Simulation summary

Within r2SCAN on HSE06 geometries, the tantalum-sulfur pair (Ta_Hf–S_O) in monoclinic HfO₂ (net charge 0, electron spin 1/2, host O site with 3 bonds to Hf averaging 2.08 Å, symmetry close to C1) is found to have a total hafnium spin population of 0.10 electrons, a total oxygen spin population of 0.24 electrons, a total sulfur spin population of 0.03 electrons and a total tantalum spin population of 0.63 electrons.